Calculated properties

DFT-r2SCAN gives Hf2MnFe [Fm-3m] a Hf 5d contribution to N(E_F) in states per eV per Hf atom of 0.76, a Mn 3d contribution to N(E_F) in states per eV per Mn atom of 1.25 and a Fe 3d contribution to N(E_F) in states per eV per Fe atom of 0.59.

DFT-r2SCAN predicts that the bismuth vanadium oxide Bi4V2O11 [Cm] has a shear modulus μ of 29.6 GPa, a Young's modulus E of 74.6 GPa, a ν of 0.26, a ρ of 7.64 g/cm³, a bulk modulus B of 48.7 GPa and an elastic anisotropy (universal index) of 1.3.

r²SCAN+rVV10 predicts that C16H13Cl2N3S [C2/c] has a ⟨q_Bader⟩(C) of 0.19 e, a ⟨q_Bader⟩(H) of 0.12 e, a ⟨q_Bader⟩(N) of -1.32 e, a ⟨q_Bader⟩(S) of -0.17 e and a ⟨q_Bader⟩(Cl) of -0.25 e.

DFT-r2SCAN gives LaScPd intermetallic [P4/nmm] a R at λ = 450 nm of 43 %, a R at λ = 550 nm of 61 %, a R at λ = 633 nm of 60 % and a R at λ = 650 nm of 59 %.

r²SCAN+rVV10 gives the rubidium dysprosium neptunium sulfide Rb4Dy3NpS8 [R-3m] a net non-4f magnetic moment of 4 μB per formula unit and a magnetisation excluding the 4f contribution of 0.11 T.

DFT-r2SCAN predicts that RhPdZn2 [P4/mmm] has a CIE L* of 79, a colour parameter a* of 3, a CIELAB b* (+ yellow, − blue) of 3 and a metric chroma C*_ab of 4.

DFT-r2SCAN gives Y2Pt5Ga intermetallic [I4mm] an ε_2^inter(3 eV) of 14 and an ε_2^inter(5 eV) of 8.5.

DFT-r2SCAN gives Sr2Mg5Zn12 [R-3m] an average volume per atom of 18.7 A^3/atom.

DFT-r2SCAN gives the yttrium iridium copper silicide Y3Ir2Cu2Si4 [Immm] (remark: metallic, and in good metals electrons carry most of the heat) a bulk/shear modulus ratio of 1.62, a speed of sound (longitudinal) of 5.74 km/s, a transverse speed of sound of 3.34 km/s, an average speed of sound of 3.70 km/s, a Debye temperature (Θ_D) of 424 K and a minimum lattice thermal conductivity κ_min of 1.0 W/m·K.

DFT-r2SCAN gives Zr2AlSn3 intermetallic [Amm2] a R at λ = 450 nm of 53 %, a R at λ = 550 nm of 52 %, a R at λ = 633 nm of 52 % and a R at λ = 650 nm of 52 %.

DFT-r2SCAN predicts that SrY3S4 [Cmmm] has an elastic constant C44 of 35.2 GPa, an elastic constant C55 of 93.2 GPa and an elastic constant C66 of 35.4 GPa.

DFT-r2SCAN predicts that the yttrium gold selenide YAuSe2 [Ima2] has a first-order pressure coefficient of the electronic gap of -110 meV/GPa, a computed hydrostatic deformation potential of the gap (dE_g/dlnV) of 5.25 eV, a computed hydrostatic deformation potential of the lowest direct gap (dE/d ln V) of 2.20 eV and a bulk modulus B of 47.7 GPa.